Computed values

compound	space group	method	remark	magnetization M [μB per atom]
O5SnZr2	P2_1	DFT-r2SCAN	-	0.00
Cu2PbS4Si	Ama2	DFT-HSE06	-	0.00
Ag2O6SiTe	R3	r²SCAN+rVV10	-	0.00
Ag2CaF6Mg	P2_1/c	r²SCAN+rVV10	-	0.00
CsY2CuSe4	Cmcm	r²SCAN+rVV10	-	0.00
RhBi3	Im-3	r²SCAN+rVV10	-	0.00
Cu5S3	R-3m	DFT-PBEsol	-	0.00
Be2Ni4SiZn2	I4mm	DFT-r2SCAN	the magnetic order is undecided	0.00
RhOs3Te8	R-3	DFT-r2SCAN	-	0.00
NiO4Se	Cmcm	r²SCAN+U+rVV10	-	0.00
BaO8Rb2W2	R-3m	DFT-r2SCAN	-	0.00
MnSe	P63mc	r²SCAN+rVV10	-	0.00
Mo3C2	R-3c	DFT-r2SCAN	-	0.00
double perovskite Ca2GaO6Ta	-	DFT-r2SCAN	-	0.00
O3Ti2	C2/c	r²SCAN+U+rVV10	the magnetic order is undecided	0.00
CCl2Mo2	P-3m1	r²SCAN+rVV10	-	0.00